Computed values

Crystal & Symmetry & Case & Method & Isotropic ¹⁴N hfcc [MHz] & Dipolar hyperfine coupling T of ¹⁴N (A∥ = A$_{iso}$ + 2T) [MHz] & e²Qq/h (¹⁴N) [MHz] & Quadrupolar asymmetry parameter η$_Q$ & Voronoi atomic spin population ρ [electrons] & Site-projected net spin of p character (PAW sphere) [electrons] \\
\hline
β-trisilicon tetranitride & #176 & oxygen atom occupying a nitrogen lattice site adjacent to interstitial oxygen ($\mathrm{O_{N}}$–$\mathrm{O_{i}}$), charge 0, spin 1/2, on the N site with 3 Si at a mean 1.73 Å, about Cs symmetry, nucleus: N with 3 Si at 1.74 Å, 2.63 Å from the atom with the most spin & HSE06 & 0.38 & 0.94 & -2.65 & 0.05 & 0.012 & 0.009 \\